DFT results

Q: What does r2SCAN meta-GGA give for tetragonal FeMo2Ta3 [P4/mmm]?
A: The resistivity times mean free path along worst axis is 23.5 ×10⁻¹⁶ Ω m².

Q: What does r2SCAN meta-GGA give for V2CuGa [Pmmm]?
A: The resistivity times mean free path along worst axis is 22.7 ×10⁻¹⁶ Ω m².

Q: What does r2SCAN meta-GGA give for trigonal CaCu8Sn3 [P3m1]?
A: The resistivity times mean free path along worst axis is 20.6 ×10⁻¹⁶ Ω m².

Q: What does r2SCAN meta-GGA give for trigonal Ca2SnZn6 [P-3m1]?
A: The resistivity times mean free path along worst axis is 17.5 ×10⁻¹⁶ Ω m².

Task: estimate the r2SCAN meta-GGA result for orthorhombic FeIr4Ru [Cmc21].
Answer: resistivity times mean free path along worst axis 18.6 ×10⁻¹⁶ Ω m²

Q: What does r2SCAN meta-GGA give for orthorhombic Co2MgY2 [Immm]?
A: The resistivity times mean free path along worst axis is 44.8 ×10⁻¹⁶ Ω m².

Task: estimate the r2SCAN meta-GGA result for Sc3As [Cmcm].
Answer: resistivity times mean free path along worst axis 83.0 ×10⁻¹⁶ Ω m²

Task: estimate the r2SCAN meta-GGA result for tetragonal AgAs4Ca2Pd3 [P-4m2].
Answer: resistivity times mean free path along worst axis 47.3 ×10⁻¹⁶ Ω m²